DFT results

[r2SCAN+D3(BJ)] K2ThI6 (P-31m): hole conductivity effective mass (directional harmonic mean) = 1.139 m₀
[r2SCAN] AgAlSiSe4 (No. 82): hole conductivity effective mass (directional harmonic mean) = 0.921 m₀
[SOGGA] Al5N3O3 (Pmm2) (remark: doubtful): hole conductivity effective mass (directional harmonic mean) = 2.320 m₀
[PBEsol] barium orthostannate (No. 55): hole conductivity effective mass (directional harmonic mean) = 1.479 m₀, Hill-averaged shear modulus G_H = 37.19 GPa, Hill-averaged Young's modulus = 99.14 GPa, Poisson's ratio ν_H in the Hill approximation = 0.333, longitudinal wave speed c_L in a polycrystal = 4.762 km s⁻¹
[HLE17] Na2InGaS4 (No. 82): hole conductivity effective mass (directional harmonic mean) = 0.970 m₀
[PBEsol] MgCd4ZnO6 (Pm): hole conductivity effective mass (directional harmonic mean) = 0.458 m₀, Hill-averaged shear modulus G_H = 17.61 GPa, Hill-averaged Young's modulus = 49.57 GPa, largest normal-mode wavenumber at the simulation cell's Brillouin-zone center = 605.5 cm-1, excess enthalpy over a mechanical mixture of P-4m2 Mg5ZnO6 and P-4m2 Cd5ZnO6 = 6.142 meV atom⁻¹, Poisson's ratio ν_H in the Hill approximation = 0.407
[rev-vdW-DF2] Li2In2S3Se (No. 5): hole conductivity effective mass (directional harmonic mean) = 0.565 m₀
[r2SCAN] SrBaO4 (No. 12): hole conductivity effective mass (directional harmonic mean) = 2.981 m₀
[r2SCAN+SOC] KTlH2Br4 (I422): hole conductivity effective mass (directional harmonic mean) = 0.696 m₀
[r2SCAN] InGaAl3P5 (No. 160): hole conductivity effective mass (directional harmonic mean) = 0.360 m₀
[r2SCAN] Cd3HgMn2Te6 (No. 156) (remark: not the ground state): hole conductivity effective mass (directional harmonic mean) = 0.202 m₀, maximum site-projected spin moment = 4.588 μB
[LDA] CsRbK2Zn2O4 (Amm2) (remark: doubtful): hole conductivity effective mass (directional harmonic mean) = 1.388 m₀
[r2SCAN+D3(BJ)-ATM] Rb2NbSeBr3F2 (Fmm2) (remark: doubtful): hole conductivity effective mass (directional harmonic mean) = 1.326 m₀
[r2SCAN+SOC] Sr2Y2AgAuSe6 (No. 38): hole conductivity effective mass (directional harmonic mean) = 0.427 m₀, excess enthalpy over a mechanical mixture of Cmcm SrYAgSe3 and Cmcm SrYAuSe3 = -0.602 meV atom⁻¹
[SOGGA11] Mn3ReGa4Si4 (I4mm) (remark: doubtful: the gap is so narrow that the bands may be inverted): hole conductivity effective mass (directional harmonic mean) = 0.961 m₀
[PBEsol] AlB2N2P (No. 119): hole conductivity effective mass (directional harmonic mean) = 0.369 m₀, Hill-averaged shear modulus G_H = 165.7 GPa, Hill-averaged Young's modulus = 396.2 GPa, elastic stiffness coefficient c11 = 469.8 GPa, elastic stiffness coefficient c12 = 33.88 GPa
[r2SCAN] Ga2B3P5 (No. 44): hole conductivity effective mass (directional harmonic mean) = 0.350 m₀, Hill-averaged shear modulus G_H = 104.7 GPa, Hill-averaged Young's modulus = 245.6 GPa, Poisson's ratio ν_H in the Hill approximation = 0.173, empirically estimated Vickers hardness = 15.81 GPa
[PBEsol+D3] Cs3RbAu4 (No. 221): hole conductivity effective mass (directional harmonic mean) = 0.268 m₀
[optB88-vdW] KLiSnS2 (No. 12) (remark: doubtful): hole conductivity effective mass (directional harmonic mean) = 1.642 m₀
[PBEsol] CsAgC2 (No. 123) (remark: doubtful): hole conductivity effective mass (directional harmonic mean) = 0.825 m₀
[r2SCAN] Mg5S2SeTe2 (No. 8) (remark: doubtful): hole conductivity effective mass (directional harmonic mean) = 0.688 m₀
[SCAN+rVV10] K2MnCl5Br (I4mm) (remark: doubtful): hole conductivity effective mass (directional harmonic mean) = 1.324 m₀
[rev-vdW-DF2] KNaYScSe4 (P2/m): hole conductivity effective mass (directional harmonic mean) = 0.397 m₀
[r2SCAN] Ag2HgGeS3Te (No. 8) (remark: doubtful: the gap is so narrow that the bands may be inverted): hole conductivity effective mass (directional harmonic mean) = 0.712 m₀
[WC] MgCd2S3 (No. 156), under biaxial strain of +2.4% in the (0001) plane: hole conductivity effective mass (directional harmonic mean) = 0.433 m₀
[PBEsol] wolframite-type MgMoO4 (P2/c) (remark: doubtful): hole conductivity effective mass (directional harmonic mean) = 2.920 m₀
[vdW-DF] SrCaAl4O8 (No. 6) (remark: doubtful): hole conductivity effective mass (directional harmonic mean) = 1.099 m₀
[mBEEF] C2I4S2 (P21/c): hole conductivity effective mass (directional harmonic mean) = 0.794 m₀
[r2SCAN] Ag2Se3Mo3O16 (No. 5) (remark: doubtful): hole conductivity effective mass (directional harmonic mean) = 5.554 m₀
[LDA] In2Ga2Al3As7 (No. 160) (remark: doubtful: the gap is so narrow that the bands may be inverted): hole conductivity effective mass (directional harmonic mean) = 0.107 m₀
[PBEsol] Hf2CN4 (No. 164): hole conductivity effective mass (directional harmonic mean) = 1.280 m₀, Hill-averaged shear modulus G_H = 32.61 GPa, Hill-averaged Young's modulus = 92.16 GPa, elastic stiffness coefficient c11 = 232.8 GPa, elastic stiffness coefficient c12 = 163.7 GPa
[AM05] Cs5F4I (No. 12) (remark: doubtful): hole conductivity effective mass (directional harmonic mean) = 1.341 m₀